Al4As3PO16 in I-4, -1.5% uniaxial strain along [001] by PBE -> mean atomic volume 16.7 Å³/atom
O5 Sn1 W1 in Amm2 by PBE -> mean atomic volume 14.5 Å³/atom
F7 Li2 Mg1 Mn1 in Ima2 by PBE+U -> theoretical k-mesh bandgap (can be wider than the actual bandgap, values under 0.1 eV given as 0) 1.79 eV
Ge1 O4 Ti1 in Cmmm by r2SCAN -> mean atomic volume 9.9 Å³/atom
Ca2 O6 Sn1 Ti1 in P4/mmm by SevenNet-0 (machine-learned potential) -> formation energy per atom -2.61 eV per atom
ordered WSe$_{1.75}$Te$_{0.25}$ in P3m1, (0001) biaxial strain, ε = +3% by PBE+D3(BJ) -> electron effective mass m* 0.46 m_e
IrCo3 in P-6m2, +2% biaxial strain in the (0001) plane, other dimensions held by PBE -> near-Fermi-level density of states (DOS, window half-width ≈ 0.2 eV) 1.222 states/eV per atom, Fermi-surface average of v$_F$ 2.644 10⁵ m/s, degree of spin polarisation around E$_F$ -11.18 %, largest on-site spin moment 1.774 μ_B
ordered NbAs$_{0.375}$P$_{0.625}$ in Cm, (001) biaxial strain, ε = +3% by r2SCAN -> mean atomic volume 17.2 Å³/atom